Calculated properties

Task: estimate the rMS-RPBEl result for VInF3 in Pm-3m (-3% isotropic strain within the (111) plane).
Answer: cell volume per atom 15.1 Å³ per atom

Q: What does GGA-PBEsol give for CaPtH4 in Immm?
A: The cell volume per atom is 10.4 Å³ per atom.

Q: What does CHGNet 0.3.0 (machine-learned potential) give for Pt2AuHg3 in P4/mmm (pressurized to 3 GPa)?
A: The cell volume per atom is 18.6 Å³ per atom.

Task: estimate the GGA-PBEsol result for FeRhNi in I4mm.
Answer: cell volume per atom 11.8 Å³ per atom